Computed values

r2SCAN meta-GGA gives TlBi4In7S18 [Pm] a bulk modulus B of 26 GPa. r2SCAN meta-GGA predicts that tetragonal Ru2NbCe [#123] has a bulk modulus B of 162 GPa. r²SCAN+rVV10 predicts that LiBaGa3N4 [P42/m] has a bulk modulus B of 129 GPa. DFT (PBEsol) predicts that tetragonal Y5Si3 [#140] has a bulk modulus B of 72 GPa. r2SCAN meta-GGA predicts that rhombohedral Al3ScO6 [#146] has a bulk modulus B of 228 GPa. r2SCAN meta-GGA predicts that rhombohedral Pt4CaP6 [#148] has a bulk modulus B of 159 GPa. r2SCAN meta-GGA predicts that monoclinic Y2BaF8 [#12] has a bulk modulus B of 89 GPa. r2SCAN meta-GGA gives cubic V2In2O7 [#227] a bulk modulus B of 213 GPa. r²SCAN+U predicts that monoclinic TiMnO4 [#14] has a bulk modulus B of 235 GPa. r²SCAN+rVV10 predicts that orthorhombic ZnYKTe3 [#63] has a bulk modulus B of 24 GPa. r²SCAN+rVV10 predicts that orthorhombic antiperovskite Ba3GeO has a bulk modulus B of 42 GPa. r2SCAN meta-GGA predicts that tetragonal ordered BeGe0.4Si0.6N2 [#82] has a bulk modulus B of 226 GPa. r²SCAN+U predicts that tetragonal WO2 [#136] has a bulk modulus B of 260 GPa. r²SCAN+rVV10 gives monoclinic SnPbBaTeSe2 [#8] a bulk modulus B of 37 GPa. r2SCAN meta-GGA predicts that cubic Ru3Pb3O10 [#195] has a bulk modulus B of 108 GPa. r2SCAN meta-GGA predicts that tetragonal B2AsP [#122] has a bulk modulus B of 155 GPa.